Simulation summary

formula  space group  system  functional  remark  magnetic moment [μB/atom]
IrIn2O6  P4_2/mnm  -  r²SCAN+D3(BJ)  -  0.12
hcp Ni  P63/mmc  (11-20) surface, 3.7 Å film  DFT (LDA)  -  0.69
Ni8N  Fm-3m  -  optPBE-vdW  -  0.25
Cs2PuO2Cl4  C2/m  (001) surface, 17.7 Å film  DFT-r2SCAN  -  0.22
LuFe4Ge2  -  (100)-oriented slab, about 10 Å thick, with silicon in place of the outermost germanium  DFT-r2SCAN  -  1.18
Cs2TlMnCl6  Fm-3m  -  DFT (LDA)  -  0.40
Cr2CoNi5  I4/mmm  -  DFT-r2SCAN  doubtful  0.42
RbMoBr6  R-3m  -  HSEsol  -  0.12
RhNi3 (001) surface  Pmmn  d_slab = 8.8 Å  DFT-PBEsol  -  0.77
BaRh2F12  P-1  -  HISS  -  0.27
Sc2FeRuCo4C2  I4/mmm  -  r²SCAN+SOC  -  0.41
CoNi2  P-3m1  -  DFT-PBEsol  -  1.00
BaMo2F8  Immm  (010) surface, 4.2 Å film  DFT-HSE06  not the ground state  0.55
Co2Cu5 (100) surface  Immm  d_slab = 6.1 Å  DFT-r2SCAN  -  0.56
ordered CrGaSe2.5S0.5  Cm  -  r²SCAN+rVV10  -  0.60
MnVB6  Cm  -  HSEsol  -  0.20
CdMn2Br6  P-31m  -  DFT-HSE06  -  1.11
Ni6Fe4CoPt  P1  -  DFT-PBEsol  -  1.36
VSe2  R3m  ultrathin sheet, 3 monolayers  DFT (LDA)  -  0.27
YFePdSi2 (100) surface  I-4m2  d_slab = 7.9 Å  DFT-PBEsol  -  0.11
ZrVS4  Pc  -  DFT-HSE06  -  0.17
Mg2MnI6  P-31m  ultrathin sheet, 1-layer  rVV10  -  0.56
FeCo4Ge  -  (100)-oriented slab, approximately 15 Å thick, indexed in the unit cell of the ordered structure  DFT-r2SCAN  -  1.56
ZrNb2Mo2  -  (001)-oriented slab, ≈9-Å-thick layer with the outermost Mo substituted by Cr, indices in the ordered crystal's lattice basis  DFT-HSE06  -  0.60
Cu2ZrF8  I422  (101) surface, 4.7 Å film  DFT-HSE06  -  0.18
Hf2VSnS8  P2/m  ultrathin sheet, 1-layer  DFT-r2SCAN  -  0.08
ordered MnCl0.5I2.5  Amm2  -  vdW-DF2  -  1.00
Zr3Fe2Ir (110) surface  P4/mmm  d_slab = 4.5 Å  DFT-PBEsol  doubtful  0.33
Ti2VSn2S10  C2/m  sheet, 1 layer  HSE06+D3(BJ)  -  0.07
LiTbSe2  R-3m  -  HLE16  -  1.50
MnNb2S6  C2/m  -  DFT-HSE06  not the ground state  0.33
CeSF  P4/nmm  -  HSE12s  doubtful: the run may have ended in a false, metastable or unconverged electronic or spin state  0.33